Ge<sub>0.3</sub>Te<sub>0.28</sub>Se<sub>0.42</sub> glass
functional: r2SCAN meta-GGA
remark: a learned potential made the glass
static dielectric constant ε<sub>0</sub>: 13.903

In<sub>0.19</sub>Sn<sub>0.11</sub>Se<sub>0.7</sub> glass
functional: r2SCAN meta-GGA
remark: a learned potential made the glass
static dielectric constant ε<sub>0</sub>: 16.577

Ga<sub>0.62</sub>Al<sub>0.38</sub>O<sub>1.5</sub> glass
functional: r2SCAN meta-GGA
remark: a learned potential made the glass
static dielectric constant ε<sub>0</sub>: 10.332

amorphous Ge12As5Se83
functional: r2SCAN meta-GGA
remark: a learned potential made the glass
static dielectric constant ε<sub>0</sub>: 8.265

amorphous In57Ge26Zn12Hf5 oxide
functional: r2SCAN meta-GGA
remark: a learned potential made the glass
static dielectric constant ε<sub>0</sub>: 14.632

Ta<sub>0.63</sub>La<sub>0.21</sub>Hf<sub>0.16</sub>O<sub>2.21</sub> glass
functional: r2SCAN meta-GGA
remark: a learned potential made the glass
static dielectric constant ε<sub>0</sub>: 19.857

hafnium silicon oxynitride glass (Si/(Hf+Si) = 0.28, N/(N+O) = 0.11)
functional: r2SCAN meta-GGA
remark: a learned potential made the glass
static dielectric constant ε<sub>0</sub>: 13.852

silicon-hydrogen glass (51 at.% Si and 49 at.% H, density 1.983 g/cm³)
functional: r2SCAN meta-GGA
remark: a learned potential made the glass
static dielectric constant ε<sub>0</sub>: 10.161

Si<sub>0.47</sub>Zn<sub>0.36</sub>Al<sub>0.17</sub>O<sub>1.55</sub> glass
functional: r2SCAN meta-GGA
remark: a learned potential made the glass
static dielectric constant ε<sub>0</sub>: 6.849

amorphous Ge28Ga26Se46
functional: r2SCAN meta-GGA
remark: a learned potential made the glass
static dielectric constant ε<sub>0</sub>: 14.917

Ti<sub>0.72</sub>Ba<sub>0.28</sub>O<sub>1.72</sub> glass
functional: r2SCAN meta-GGA
remark: a learned potential made the glass
static dielectric constant ε<sub>0</sub>: 23.521

Sn<sub>0.68</sub>In<sub>0.32</sub>O<sub>x</sub> glass
functional: r2SCAN meta-GGA
remark: a learned potential made the glass
static dielectric constant ε<sub>0</sub>: 15.838

Hf<sub>0.53</sub>Ta<sub>0.31</sub>Si<sub>0.16</sub>O<sub>2.16</sub> glass
functional: r2SCAN meta-GGA
remark: a learned potential made the glass
static dielectric constant ε<sub>0</sub>: 16.142

zirconium scandium hafnium oxynitride glass (Sc/(Zr+Sc+Hf) = 0.32, Hf/(Zr+Sc+Hf) = 0.19, N/(N+O) = 0.09)
functional: r2SCAN meta-GGA
remark: a learned potential made the glass
static dielectric constant ε<sub>0</sub>: 23.920

silicon barium lanthanum oxynitride glass (Ba/(Si+Ba+La) = 0.26, La/(Si+Ba+La) = 0.13, N/(N+O) = 0.13)
functional: r2SCAN meta-GGA
remark: a learned potential made the glass
static dielectric constant ε<sub>0</sub>: 10.288

In<sub>0.66</sub>Mg<sub>0.19</sub>Sn<sub>0.15</sub>O<sub>1.48</sub> glass
functional: r2SCAN meta-GGA
remark: a learned potential made the glass
static dielectric constant ε<sub>0</sub>: 14.482

amorphous Si23Te51Se26
functional: r²SCAN+rVV10
remark: a learned potential made the glass
static dielectric constant ε<sub>0</sub>: 13.0

amorphous Zr84La16 oxide
functional: r2SCAN meta-GGA
remark: a learned potential made the glass
static dielectric constant ε<sub>0</sub>: 22.890

amorphous Zn74In16W10 oxide
functional: r2SCAN meta-GGA
remark: a learned potential made the glass
static dielectric constant ε<sub>0</sub>: 15.866

La<sub>0.66</sub>Hf<sub>0.17</sub>Zr<sub>0.17</sub>O<sub>1.67</sub> glass
functional: r2SCAN meta-GGA
remark: a learned potential made the glass
static dielectric constant ε<sub>0</sub>: 25.016

amorphous Zr76Si13Al11 oxide
functional: r2SCAN meta-GGA
remark: a learned potential made the glass
static dielectric constant ε<sub>0</sub>: 18.752

amorphous As29Ge28S30Se13
functional: r2SCAN meta-GGA
remark: a learned potential made the glass
static dielectric constant ε<sub>0</sub>: 11.369

amorphous Si75Y25 oxide
functional: r2SCAN meta-GGA
remark: a learned potential made the glass
static dielectric constant ε<sub>0</sub>: 7.004

amorphous As30Ge30Te28Se12
functional: r2SCAN meta-GGA
remark: a learned potential made the glass
static dielectric constant ε<sub>0</sub>: 21.883

Hf<sub>0.83</sub>Ta<sub>0.12</sub>Si<sub>0.05</sub>O<sub>2.06</sub> glass
functional: r2SCAN meta-GGA
remark: a learned potential made the glass
static dielectric constant ε<sub>0</sub>: 17.644

As<sub>0.31</sub>Te<sub>0.29</sub>Se<sub>0.4</sub> glass
functional: r2SCAN meta-GGA
remark: a learned potential made the glass
static dielectric constant ε<sub>0</sub>: 18.714

In<sub>0.51</sub>Ga<sub>0.34</sub>Zn<sub>0.15</sub>O<sub>x</sub> glass
functional: r2SCAN meta-GGA
remark: a learned potential made the glass
static dielectric constant ε<sub>0</sub>: 14.126

Ta<sub>0.33</sub>Ti<sub>0.28</sub>Te<sub>0.39</sub>O<sub>2.17</sub> glass
functional: r2SCAN meta-GGA
remark: a learned potential made the glass
static dielectric constant ε<sub>0</sub>: 22.509

Ta<sub>0.67</sub>Ge<sub>0.2</sub>Nb<sub>0.13</sub>O<sub>2.4</sub> glass
functional: r2SCAN meta-GGA
remark: a learned potential made the glass
static dielectric constant ε<sub>0</sub>: 16.863

Sn<sub>0.08</sub>Sb<sub>0.34</sub>Se<sub>0.58</sub> glass
functional: r2SCAN meta-GGA
remark: a learned potential made the glass
static dielectric constant ε<sub>0</sub>: 35.152

amorphous Al59Hf41 oxynitride with 18% N
functional: r2SCAN meta-GGA
remark: a learned potential made the glass
static dielectric constant ε<sub>0</sub>: 13.792

Ti<sub>0.64</sub>Si<sub>0.36</sub>O<sub>2</sub> glass
functional: r2SCAN meta-GGA
remark: a learned potential made the glass
static dielectric constant ε<sub>0</sub>: 13.533